[HSE06 on r²SCAN geometries] Si (space group Fd-3m), interstitial La at the Lomer edge dislocation, Burgers vector 1/2⟨110⟩, line along ⟨110⟩, glide plane (001), core structure: 5/7 ring, one defect per 15.4 Å of line (remark: not checked against measurements; the crystal between the cell's cores is strongly sheared): (+1/0) transition level above the bulk valence band maximum for the defect in bulk material = 0.67 eV, (0/-1) transition level above the bulk valence band maximum for the defect in bulk material = 1.00 eV
[r2SCAN] gallium arsenide (GaAs) (space group F-43m), Zn interstitial at the Ga-core 30° Shockley partial dislocation, Burgers vector 1/6⟨112⟩, line along ⟨110⟩, glide plane (111), core structure: glide set, with its core atoms paired along the line, one defect per 16.0 Å of line (remark: not checked against measurements; includes the potential of a charged line, which depends on the cell): Fermi level above the bulk VBM at which the defect at the core changes between charge states +2 and 0 = 0.55 eV
[HSE06 on r²SCAN geometries] germanium (Ge) (space group Fd-3m), vacant Ge site at the Shockley partial with a 90° angle between line and Burgers vector, Burgers vector 1/6⟨112⟩, line along ⟨110⟩, glide plane (111), core structure: glide set, with the double-period reconstruction, one defect per 16.1 Å of line (remark: not checked against measurements; an electronic state is unsure): (-2/-3) transition level above the bulk valence band maximum for the defect in bulk material = 0.56 eV
[r2SCAN] gallium phosphide (GaP) (space group F-43m), Ni interstitial at the P-core 30° Shockley partial dislocation, Burgers vector 1/6⟨112⟩, line along ⟨110⟩, glide plane (111), core structure: glide set, with its core atoms paired along the line, one defect per 15.4 Å of line (remark: not checked against measurements): (+1/0) transition level above the bulk valence band maximum for the defect in bulk material = 0.22 eV
[r2SCAN] GaN (space group P63mc), Fe on Ga's site at the threading mixed (a+c) dislocation, Burgers vector 1/3⟨11-23⟩, line along [0001], glide plane (1-100), lowest core structure found, one defect per 10.4 Å of line (remark: not checked against measurements): Fermi level above the bulk VBM at which the defect at the core changes between charge states +1 and 0 = 0.81 eV, Fermi level above the bulk VBM at which the defect at the core changes between charge states 0 and -1 = 1.85 eV, (+1/0) transition level above the bulk valence band maximum for the defect in bulk material = 0.01 eV
[r2SCAN] cadmium telluride (CdTe) (space group F-43m), Sb substituting for Te at an undissociated screw dislocation, Burgers vector 1/2⟨110⟩, line along ⟨110⟩, core structure: shuffle set, in the middle of a six-membered ring, one defect per 18.5 Å of line (remark: not checked against measurements): Fermi level above the bulk VBM at which the defect at the core changes between charge states +1 and -1 = 0.62 eV, (0/-1) transition level above the bulk valence band maximum for the defect in bulk material = 0.20 eV
[r2SCAN] aluminum nitride (AlN) (space group P6_3mc), Al-site vacancy at the screw-type threading dislocation with Burgers vector c, Burgers vector b = [0001], ξ ∥ [0001], most stable core structure found, defect spacing of 10.0 Å along the dislocation line (remark: not checked against measurements): Fermi level above the bulk VBM at which the defect at the core changes between charge states +1 and -1 = 2.33 eV, (+1/0) transition level above the bulk valence band maximum for the defect in bulk material = 0.36 eV, (0/-1) transition level above the bulk valence band maximum for the defect in bulk material = 1.51 eV, (-1/-2) transition level above the bulk valence band maximum for the defect in bulk material = 1.90 eV, (-2/-3) transition level above the bulk valence band maximum for the defect in bulk material = 2.48 eV
[r2SCAN] silicon carbide (SiC) (space group P6_3mc), substitutional B on the Si site at the Si-core 90° Shockley partial in the basal plane, 4H polytype, Burgers vector 1/3⟨1-100⟩, line along ⟨11-20⟩, glide plane (0001), core structure: glide set, with the double-period reconstruction, one defect per 12.3 Å of line (remark: not checked against measurements): Fermi level above the bulk VBM at which the defect at the core changes between charge states +1 and 0 = 1.36 eV, Fermi level above the bulk VBM at which the defect at the core changes between charge states 0 and -1 = 1.44 eV, (0/-1) transition level above the bulk valence band maximum for the defect in bulk material = 0.12 eV